DFT results

compound; space group; theory; result
monoclinic I2 Ir1 La4 Pt1; P2/m; r2SCAN+rVV10; "La 5d contribution to N(EF) in states per eV per La atom 0.79; La 4f contribution to N(EF) in states per eV per La atom 0.10; Ir 5d contribution to N(EF) in states per eV per Ir atom 0.047; Pt 5d contribution to N(EF) in states per eV per Pt atom 0.034; I 5p contribution to N(EF) in states per eV per I atom 0.049"
orthorhombic In1 Ni2 Zr2; Cmmm; r2SCAN; "Zr 4d contribution to N(EF) in states per eV per Zr atom 0.84; Ni 3d contribution to N(EF) in states per eV per Ni atom 0.33; In 5s contribution to N(EF) in states per eV per In atom 0.041; In 5p contribution to N(EF) in states per eV per In atom 0.37"
triclinic K3 Np1 Te6 Zr2; P-1; r2SCAN+rVV10; "Np 6d contribution to N(EF) in states per eV per Np atom 0.45; Np 5f contribution to N(EF) in states per eV per Np atom 0.10; Zr 4d contribution to N(EF) in states per eV per Zr atom 1.17; Te 5s contribution to N(EF) in states per eV per Te atom 0.002; Te 5p contribution to N(EF) in states per eV per Te atom 0.059"
orthorhombic Ca1 Ga1 Pd1; Pbcm; r2SCAN; "Ca 3d contribution to N(EF) in states per eV per Ca atom 0.29; Pd 4d contribution to N(EF) in states per eV per Pd atom 0.11; Ga 4s contribution to N(EF) in states per eV per Ga atom 0.054; Ga 4p contribution to N(EF) in states per eV per Ga atom 0.37"
orthorhombic Cu1 Ni2 S3; Fdd2; r2SCAN; "Cu 3d contribution to N(EF) in states per eV per Cu atom 0.33; Ni 3d contribution to N(EF) in states per eV per Ni atom 0.90; S 3p contribution to N(EF) in states per eV per S atom 0.49"
Ni5Zn2GeB2; P4/mbm; r2SCAN; "Ni 3d contribution to N(EF) in states per eV per Ni atom 0.51; Zn 3d contribution to N(EF) in states per eV per Zn atom 0.011; Ge 4s contribution to N(EF) in states per eV per Ge atom 0.055; Ge 4p contribution to N(EF) in states per eV per Ge atom 0.27; B 2p contribution to N(EF) in states per eV per B atom 0.35"
monoclinic Fe2 La3; C2/m; r2SCAN; "La 5d contribution to N(EF) in states per eV per La atom 0.92; La 4f contribution to N(EF) in states per eV per La atom 0.10; Fe 3d contribution to N(EF) in states per eV per Fe atom 0.62"
orthorhombic Nb1 Rb1 Se3; Cmc21; r2SCAN+rVV10; "Nb 4d contribution to N(EF) in states per eV per Nb atom 0.10; Se 4p contribution to N(EF) in states per eV per Se atom 0.088"
CsCdAmTe3; Cmcm; r2SCAN+rVV10; "Cd 4d contribution to N(EF) in states per eV per Cd atom 0.007; Am 6d contribution to N(EF) in states per eV per Am atom 0.062; Am 5f contribution to N(EF) in states per eV per Am atom 1.62; Te 5s contribution to N(EF) in states per eV per Te atom 0.003; Te 5p contribution to N(EF) in states per eV per Te atom 0.28"
tetragonal Cu1 Ni2 Zr2; P4/mbm; r2SCAN; "Zr 4d contribution to N(EF) in states per eV per Zr atom 0.96; Ni 3d contribution to N(EF) in states per eV per Ni atom 0.32; Cu 3d contribution to N(EF) in states per eV per Cu atom 0.12"
monoclinic Ba8 Ge1 Sn2; C2/m; r2SCAN; "Ba 5d contribution to N(EF) in states per eV per Ba atom 0.40; Sn 5s contribution to N(EF) in states per eV per Sn atom 0.019; Sn 5p contribution to N(EF) in states per eV per Sn atom 0.15; Ge 4s contribution to N(EF) in states per eV per Ge atom 0.009; Ge 4p contribution to N(EF) in states per eV per Ge atom 0.24"
rhombohedral Ga4 Ni1 Ru2 Y1; R-3m; r2SCAN; "Y 4d contribution to N(EF) in states per eV per Y atom 0.80; Ni 3d contribution to N(EF) in states per eV per Ni atom 0.47; Ru 4d contribution to N(EF) in states per eV per Ru atom 0.89; Ga 4s contribution to N(EF) in states per eV per Ga atom 0.037; Ga 4p contribution to N(EF) in states per eV per Ga atom 0.25"
monoclinic La1 Pd1 Si3; P2/m; r2SCAN; "La 5d contribution to N(EF) in states per eV per La atom 0.42; La 4f contribution to N(EF) in states per eV per La atom 0.062; Pd 4d contribution to N(EF) in states per eV per Pd atom 0.12; Si 3p contribution to N(EF) in states per eV per Si atom 0.20"
monoclinic Ag2 Ga8 Pd1; C2/m; r2SCAN; "Pd 4d contribution to N(EF) in states per eV per Pd atom 0.20; Ag 4d contribution to N(EF) in states per eV per Ag atom 0.073; Ga 4s contribution to N(EF) in states per eV per Ga atom 0.11; Ga 4p contribution to N(EF) in states per eV per Ga atom 0.26"
hexagonal Al1 Au1 Cu1 Zr1; P63mc; r2SCAN; "Zr 4d contribution to N(EF) in states per eV per Zr atom 0.95; Cu 3d contribution to N(EF) in states per eV per Cu atom 0.15; Au 5d contribution to N(EF) in states per eV per Au atom 0.10; Al 3p contribution to N(EF) in states per eV per Al atom 0.45"
cubic Au4 Bi3 Sb1; Pm-3m; r2SCAN+rVV10; "Au 5d contribution to N(EF) in states per eV per Au atom 0.12; Bi 6s contribution to N(EF) in states per eV per Bi atom 0.020; Bi 6p contribution to N(EF) in states per eV per Bi atom 0.71; Sb 5s contribution to N(EF) in states per eV per Sb atom 0.029; Sb 5p contribution to N(EF) in states per eV per Sb atom 0.67"
monoclinic Ca2 Ga1 Ge3 Ir2; Cm; r2SCAN; "Ca 3d contribution to N(EF) in states per eV per Ca atom 0.28; Ir 5d contribution to N(EF) in states per eV per Ir atom 0.42; Ga 4s contribution to N(EF) in states per eV per Ga atom 0.041; Ga 4p contribution to N(EF) in states per eV per Ga atom 0.29; Ge 4s contribution to N(EF) in states per eV per Ge atom 0.036; Ge 4p contribution to N(EF) in states per eV per Ge atom 0.32"
LaZnSb; P3m1; r2SCAN+rVV10; "La 5d contribution to N(EF) in states per eV per La atom 0.041; La 4f contribution to N(EF) in states per eV per La atom 0.008; Zn 3d contribution to N(EF) in states per eV per Zn atom 0.00; Sb 5s contribution to N(EF) in states per eV per Sb atom 0.003; Sb 5p contribution to N(EF) in states per eV per Sb atom 0.007"
tetragonal Al8 Au4 Ca1 Si1; I4/mmm; r2SCAN; "Ca 3d contribution to N(EF) in states per eV per Ca atom 0.21; Au 5d contribution to N(EF) in states per eV per Au atom 0.039; Al 3p contribution to N(EF) in states per eV per Al atom 0.23; Si 3p contribution to N(EF) in states per eV per Si atom 0.19"
YNiCu4; P-6m2; r2SCAN; "Y 4d contribution to N(EF) in states per eV per Y atom 0.88; Ni 3d contribution to N(EF) in states per eV per Ni atom 0.45; Cu 3d contribution to N(EF) in states per eV per Cu atom 0.15"
tetragonal Au4 Sc1 Ti1; P4/mmm; r2SCAN; "Sc 3d contribution to N(EF) in states per eV per Sc atom 0.30; Ti 3d contribution to N(EF) in states per eV per Ti atom 1.07; Au 5d contribution to N(EF) in states per eV per Au atom 0.034"
tetragonal Hf1 Ru4 Sn3; I4/mmm; r2SCAN; "Hf 5d contribution to N(EF) in states per eV per Hf atom 0.11; Ru 4d contribution to N(EF) in states per eV per Ru atom 0.31; Sn 5s contribution to N(EF) in states per eV per Sn atom 0.033; Sn 5p contribution to N(EF) in states per eV per Sn atom 0.047"
tetragonal Ag5 Al2 Mg1; I4/mmm; r2SCAN; "Ag 4d contribution to N(EF) in states per eV per Ag atom 0.035; Al 3p contribution to N(EF) in states per eV per Al atom 0.35"
triclinic Au13 Pt2; P-1; r2SCAN; "Pt 5d contribution to N(EF) in states per eV per Pt atom 0.42; Au 5d contribution to N(EF) in states per eV per Au atom 0.085"